Within PBEsol+DMFT, Fe3Co2 (I4/mmm) is found to have a highest long-lived on-site d-electron moment in the paramagnetic (PM) phase of 2.270 Bohr magnetons and a largest unscreened (instantaneous) d-shell local moment of 2.590 Bohr magnetons. Within PBEsol+DMFT, a (110)-oriented K2NaCrH6 surface (Fm-3m) (5.7 Å slab) is found to have a highest long-lived on-site d-electron moment in the paramagnetic (PM) phase of 3.319 Bohr magnetons and a largest unscreened (instantaneous) d-shell local moment of 3.494 Bohr magnetons.